Simulation summary

compound  symmetry  theory  shear elastic modulus [GPa]  Young's modulus [GPa]
Al$_{4}$SiO$_{8}$  F-43m  DFT-r2SCAN  115  281
lanthanum borate  Cmcm  DFT-r2SCAN  49  128
ScGaO$_{3}$  P6$_{3}$cm  DFT-r2SCAN  92  239
Ba$_{3}$Bi$_{4}$O$_{12}$  Im-3m  r²SCAN+rVV10  76  190
Y$_{3}$CN  C2/m  DFT-r2SCAN  65  159
HgTaSe2  P-6m2  r²SCAN+rVV10  16  42
HfTaN  P3m1  DFT-PBEsol  130  331
ZrNbC  P4/nmm  DFT-PBEsol  84  221
Bi$_{2}$Te  P-3m1  r²SCAN+rVV10  11  30
LiHgPS$_{4}$  I-4  r²SCAN+rVV10  17  44
LiAl$_{4}$O$_{5}$(OH)$_{3}$  Pm  DFT-r2SCAN  112  271
MgTiAs2O6  No. 156  DFT-r2SCAN  49  126
CuAsTe  Pnma  DFT-r2SCAN  23  61
B$_{3}$O$_{2}$F$_{5}$  P2$_{1}$/c  DFT-r2SCAN  16  38
BAsO$_{3}$  Pna2$_{1}$  DFT-r2SCAN  9  21
Sc$_{5}$Cu$_{12}$Al$_{12}$  I-43m  DFT-PBEsol  53  138
HfTaCP  P-6m2  DFT-PBEsol  155  381
CoCu$_{3}$Al$_{6}$  P-3m1  DFT-r2SCAN  89  217
ScSbTe  P4/nmm  DFT-r2SCAN  32  84
orthorhombic magnesium germanium nitride  Pna2$_{1}$  r²SCAN+rVV10  91  231
rock-salt LaTe  Fm-3m  DFT-PBEsol  23  62
K$_{7}$Ba$_{5}$Cu$_{7}$O$_{12}$  C2/m  r²SCAN+U  21  56
Cd5Se4S  P3m1  r²SCAN+rVV10  14  39
V$_{2}$CrMnSi  P2$_{1}$2$_{1}$2$_{1}$  DFT-r2SCAN  79  187